crystal	symmetry	case	method	remark	result
Laves phase KBi2	-	Y-for-K substitution, substituted fraction x = 1/8	LAK	doubtful: the k-mesh, or the interpolation on it, may be too coarse	near-Fermi-level density of states (DOS, window half-width ≈ 0.4 eV) 0.378 states/eV per atom
TiS2	P-3m1	neutral S vacancy, 27-atom cell	DFT-LDA	-	near-Fermi-level density of states (DOS, window half-width ≈ 0.4 eV) 0.349 states/eV per atom
ordered PdGe0.25Si0.75	No. 146	Sn-for-Ge substitution, substituted fraction x = 1/4	DFT (r2SCAN)	-	near-Fermi-level density of states (DOS, window half-width ≈ 0.4 eV) 0.353 states/eV per atom
Ni3Al5	No. 12	Fe-for-Ni substitution (site 2 of 2), 16.7% Fe doping	DFT (PBEsol)	-	near-Fermi-level density of states (DOS, window half-width ≈ 0.4 eV) 0.507 states/eV per atom; electron spin polarization in an energy window around EF -18.30 %; cell spin magnetic moment 1.547 μB; maximum local spin moment 1.471 μB
CoNiO2	R-3m	F substituting for O, 25% F	DFT-LDA	not the ground state; doubtful	near-Fermi-level density of states (DOS, window half-width ≈ 0.4 eV) 1.286 states/eV per atom; electron spin polarization in an energy window around EF -59.34 %; cell spin magnetic moment 8.023 μB; maximum local spin moment 2.309 μB
delafossite PtCoO2	-	Fe-for-Co substitution, substituted fraction x = 1/7	WC	-	near-Fermi-level density of states (DOS, window half-width ≈ 0.4 eV) 0.364 states/eV per atom; electron spin polarization in an energy window around EF -31.38 %; cell spin magnetic moment 0.681 μB; maximum local spin moment 0.806 μB
PdInSn	No. 156	-	WC	-	near-Fermi-level density of states (DOS, window half-width ≈ 0.4 eV) 0.409 states/eV per atom
LiSc2Pt	No. 225	-	DFT (r2SCAN)	-	near-Fermi-level density of states (DOS, window half-width ≈ 0.4 eV) 0.598 states/eV per atom
InLiO	P4/mmm	under -1.5% of biaxial strain in the (001) plane (on the ordered crystal's own axes)	DFT (PBEsol)	-	near-Fermi-level density of states (DOS, window half-width ≈ 0.4 eV) 0.167 states/eV per atom
TiTaSi4	No. 38	neutral Ti on the Si site (site 3 of 4), cell size N_atoms = 30	DFT (PBEsol)	-	near-Fermi-level density of states (DOS, window half-width ≈ 0.4 eV) 0.422 states/eV per atom
L12 TiRh3	-	-	LAK	-	near-Fermi-level density of states (DOS, window half-width ≈ 0.4 eV) 0.757 states/eV per atom
IrPtSi2	Pmn21	Ru substituting for Ir, 25% Ru	revTPSS	doubtful: the average over energy may be far from the value at the Fermi level itself, and can even change the other way	near-Fermi-level density of states (DOS, window half-width ≈ 0.4 eV) 0.182 states/eV per atom
Ta3AlC2	No. 194	Zn-for-Al substitution, 25% Zn doping	rSCAN	-	near-Fermi-level density of states (DOS, window half-width ≈ 0.4 eV) 0.264 states/eV per atom
Hf2CN	No. 10	-	SCAN	-	near-Fermi-level density of states (DOS, window half-width ≈ 0.4 eV) 0.218 states/eV per atom
V2W2MoC3N2	No. 8	-	DFT-LDA	-	near-Fermi-level density of states (DOS, window half-width ≈ 0.4 eV) 0.206 states/eV per atom
CuTe2	Pa-3	neutral Te vacancy, 24-atom cell	optB88-vdW	-	near-Fermi-level density of states (DOS, window half-width ≈ 0.4 eV) 0.598 states/eV per atom
PtPd2NiSi4	No. 6	neutral Si vacancy (site 3 of 4), cell size N_atoms = 32	DFT (PBE)	-	near-Fermi-level density of states (DOS, window half-width ≈ 0.4 eV) 0.283 states/eV per atom
TaMoS2Te2	No. 187	neutral Mo on the Ta site, cell size N_atoms = 24	PBE+D3(BJ)	-	near-Fermi-level density of states (DOS, window half-width ≈ 0.4 eV) 0.467 states/eV per atom
PtTe	No. 166	neutral Te on the Pt site, cell size N_atoms = 28	DFT (PBE)	-	near-Fermi-level density of states (DOS, window half-width ≈ 0.4 eV) 0.469 states/eV per atom
ordered Si0.5Ge0.25Sn0.25	No. 156	Bi-for-Sn substitution (next to 3 Ge and 1 Si), 25% Bi doping	MS2	doubtful	near-Fermi-level density of states (DOS, window half-width ≈ 0.4 eV) 0.221 states/eV per atom
TiPtPd2Si4	No. 6	neutral Si on the Pd site (11-fold site), cell size N_atoms = 32	DFT (PBE)	-	near-Fermi-level density of states (DOS, window half-width ≈ 0.4 eV) 0.354 states/eV per atom
WMo3Ge4Si4	No. 99	Bi-for-Si substitution (next to 3 Ge, 3 Mo, 2 Si and 2 W), substituted fraction x = 1/8	DFT (PBE)	-	near-Fermi-level density of states (DOS, window half-width ≈ 0.4 eV) 0.244 states/eV per atom
lanthanum cobaltite (LaCoO3)	No. 167	-	DFT (PBE)	doubtful	near-Fermi-level density of states (DOS, window half-width ≈ 0.4 eV) 0.600 states/eV per atom; electron spin polarization in an energy window around EF -48.22 %; maximum local spin moment 0.908 μB
MoCSi	No. 107	As-for-C substitution, substituted fraction x = 1/9	DFT (r2SCAN)	-	near-Fermi-level density of states (DOS, window half-width ≈ 0.4 eV) 0.506 states/eV per atom